With r²SCAN+rVV10, we obtain for the (010) surface plane of Cs2 Ge2 Pt1 (#2) a specific surface energy of 0.29 J m⁻².
With r²SCAN, we obtain for the (110) surface of Sr2GaNbO6 (I4/m) a specific surface energy of 1.29 J m⁻².
Calculations on the (10-12) surface plane of Hg7 O24 Si12 (#191) with r²SCAN (remark: perhaps lowered by a distortion) yield a specific surface energy of 0.80 J m⁻².
With r²SCAN, we obtain for the (101) surface plane of cristobalite-type PON (#24) a specific surface energy of 1.26 J m⁻².
Calculations on the (012) surface of CsRbSn2P2 (Pmc21) with r²SCAN yield a specific surface energy of 0.24 J m⁻².
With r²SCAN, we obtain for the (0001) surface of Zn8Ti6V6N9 (P-3) a specific surface energy of 0.89 J m⁻².
Calculations on the (10-14) surface plane of Ba5 I2 O9 Ru2 (#186) with r²SCAN+rVV10 (remark: may be polar) yield a specific surface energy of 0.81 J m⁻².
With r²SCAN, we obtain for the (10-11) surface plane of Al1 F1 S1 (#187) (remark: may be polar) a specific surface energy of 0.18 J m⁻².
With r²SCAN, we obtain for the (100) surface plane of Ba1 Ge1 Sr1 (#62) a specific surface energy of 0.53 J m⁻².
Calculations on the (101) surface plane of Mo2 Nb7 O9 (#123) with r²SCAN yield a specific surface energy of 2.01 J m⁻².
Calculations on the (01-12) surface plane of Cu1 Na3 Nb1 O12 Ta3 (#146) with r²SCAN yield a specific surface energy of 1.14 J m⁻².
With r²SCAN+D4, we obtain for the (10-18) surface plane of Al2 S2 Si1 (#164) (remark: may be polar) a specific surface energy of 0.78 J m⁻².
Calculations on the (311) surface plane of Ca6 Hf1 O8 (#225) with r²SCAN yield a specific surface energy of 1.46 J m⁻².
With r²SCAN, we obtain for the (011) surface plane of Ag8 O27 Ru8 (#6) a specific surface energy of 0.65 J m⁻².
Calculations on the (12-1) surface plane of Ag5 Cu1 O8 V2 (#1) with r²SCAN yield a specific surface energy of 0.43 J m⁻².
Calculations on the (10-13) surface of Sc3Ni7B2 (P63/mmc) (no spin) with PBEsol yield a specific surface energy of 2.35 J m⁻².
Calculations on the (0001) surface plane of C4 Hf6 Pb3 (#194) with r²SCAN yield a specific surface energy of 0.11 J m⁻².
Calculations on the (011) surface plane of O7 Pm2 Zr2 (#40) with r²SCAN yield a specific surface energy of 1.03 J m⁻².
Calculations on the (110) surface plane of K1 Mg1 Rb1 S4 Sn1 (#23) with r²SCAN (remark: may be polar) yield a specific surface energy of 1.04 J m⁻².
Calculations on the (11-20) surface plane of Cu5 Gd1 In1 (#166) with r²SCAN yield a specific surface energy of 1.42 J m⁻².
Calculations on the (01-15) surface plane of Ni2 Sc1 Zr2 (#148) (no spin) with r²SCAN (remark: perhaps lowered by a distortion) yield a specific surface energy of 1.71 J m⁻².
With r²SCAN+rVV10, we obtain for the (321) surface plane of Ga4 In4 Mg5 Se17 (#82) a specific surface energy of 0.63 J m⁻².
Calculations on the (11-2) surface plane of Au1 O3 Sr2 (#12) with r²SCAN+rVV10 yield a specific surface energy of 0.63 J m⁻².
Calculations on the (111) surface plane of As1 La1 N1 Ru2 (#63) with r²SCAN yield a specific surface energy of 1.38 J m⁻².